DFT results

The reaction O-Ge(OMe)3* + Sb(SiMe3)3 → O-Ge(OMe)2(Sb(SiMe3)2)* + SiMe3(OMe) (ligand swap with a co-reactant; following O-H* + Ge(OMe)4 → O-Ge(OMe)3* + MeOH; the grafted Ge is bonded to one O of the surface) on α-cristobalite SiO2(101) terminated by 4.9 non-geminal single silanol groups per nm² (surface supercell of 1.63 nm²) was studied in r2SCAN+rVV10 (remark: not checked against measurements), where its activation barrier relative to the adsorbed state equals 0.74 eV, its apparent activation energy (TS relative to the separated reactants) equals -0.01 eV, its backward barrier from the adsorbed products equals 1.78 eV and its ΔE‡_overall, largest rise from any state to a subsequent one, desorption step included equals 0.74 eV.